DFT results

Within r2SCAN-D4//ωB97X-D3(BJ), the gas-phase dissociative ionization e⁻ + PdCl2 → PdCl⁺ + Cl + 2 e⁻ (remark: not checked against measurements) is found to have a reaction threshold energy from thermochemistry at 0 K of 12.27 eV.

Within B2GP-PLYP-D3(BJ)//ωB97X-D3(BJ), the gas-phase dissociative electron attachment e⁻ + Hf(OMe)4(OH2) → Hf(OMe)3(OH2) + OCH3⁻ (remark: not checked against measurements) is found to have a reaction threshold energy from thermochemistry at 0 K of 3.73 eV.

the gas-phase electron-impact dissociative ionization BH₂(CF₃) + e⁻ → CF₃⁺ + BH₂ + 2e⁻ was studied in r2SCAN-D4//ωB97X-D3(BJ) (remark: not checked against measurements), where its reaction threshold energy from thermochemistry at 0 K equals 13.20 eV.

the gas-phase dissociative electron attachment e⁻ + HfOBr → HfBr⁻ + O was studied in ωB97M-V//ωB97X-D3(BJ) (remark: not checked against measurements), where its reaction threshold energy from thermochemistry at 0 K equals 6.81 eV.

the gas-phase dissociative ionization e⁻ + PH(NMe2) → P(NMe2)⁺ + H + 2 e⁻ was studied in B2GP-PLYP-D3(BJ)//ωB97X-D3(BJ) (remark: not checked against measurements), where its reaction threshold energy from thermochemistry at 0 K equals 9.87 eV.

Within CCSD(T)//ωB97X-D3(BJ), the gas-phase dissociative ionization e⁻ + AlMe2F → AlMe2⁺ + F + 2 e⁻ (remark: not checked against measurements) is found to have a reaction threshold energy from thermochemistry at 0 K of 13.13 eV.

dissociative ionization of gaseous W(NH₂) to W + NH₂⁺ + 2 e⁻ by electron impact was studied in PBE0-D3(BJ)//ωB97X-D3(BJ) (remark: not checked against measurements; includes a large, rough spin-orbit shift; a ground state's spin is unsure), where its reaction threshold energy from thermochemistry at 0 K equals 14.56 eV.

the gas-phase dissociative electron attachment e⁻ + Al(NEt2) → Al + NEt2⁻ was studied in r2SCAN-D4//ωB97X-D3(BJ) (remark: not checked against measurements), where its reaction threshold energy from thermochemistry at 0 K equals 2.88 eV.

Within r2SCAN-D4//ωB97X-D3(BJ), the gas-phase dissociative electron attachment e⁻ + SiH3CH2SiH2Me → CH3SiH2CH2SiH2⁻ + H (parent molecule: 1,3-disilabutane) (remark: not checked against measurements) is found to have a reaction threshold energy from thermochemistry at 0 K of 2.43 eV.

Within ωB97M-V//ωB97X-D3(BJ), the gas-phase dissociative electron attachment e⁻ + TaCl4(OAc) → TaCl3(OAc)⁻ + Cl (remark: not checked against measurements; a ground state's spin is unsure) is found to have a reaction threshold energy from thermochemistry at 0 K of 2.19 eV.

the gas-phase ion-pair formation e⁻ + FeMe → Fe⁺ + CH3⁻ + e⁻ was studied in B2GP-PLYP-D3(BJ)//ωB97X-D3(BJ) (remark: not checked against measurements; spin-contaminated; a ground state's spin is unsure), where its reaction threshold energy from thermochemistry at 0 K equals 9.30 eV.

Within PBE0-D3(BJ)//ωB97X-D3(BJ), the gas-phase dissociative ionization e⁻ + Htriaz → (CH3)2CHNN + NHiPr⁺ (rearranged) + 2 e⁻ (parent molecule: 1,3-diisopropyltriazene) is found to have a reaction threshold energy from thermochemistry at 0 K of 6.83 eV.

the gas-phase dissociative ionization e⁻ + CuF(vtms) → CuF⁺ + SiMe3(vinyl) + 2 e⁻ (vtms: vinyltrimethylsilane) was studied in PBE0-D3(BJ)//ωB97X-D3(BJ) (remark: not checked against measurements), where its reaction threshold energy from thermochemistry at 0 K equals 12.33 eV.

Within r2SCAN-D4//ωB97X-D3(BJ), the gas-phase ion-pair formation e⁻ + TiMeCl3 → TiCl3⁻ + CH3⁺ + e⁻ (remark: not checked against measurements) is found to have a reaction threshold energy from thermochemistry at 0 K of 10.61 eV.

Within PBE0-D3(BJ)//ωB97X-D3(BJ), the gas-phase dissociative electron attachment e⁻ + InMe(OEt) → In(OEt) + CH3⁻ (remark: not checked against measurements) is found to have a reaction threshold energy from thermochemistry at 0 K of 0.75 eV.

the gas-phase ion-pair formation e⁻ + MoMeCl5 → MoCl5⁻ + CH3⁺ + e⁻ was studied in ωB97M-V//ωB97X-D3(BJ) (remark: not checked against measurements; far from the other functionals), where its reaction threshold energy from thermochemistry at 0 K equals 5.66 eV.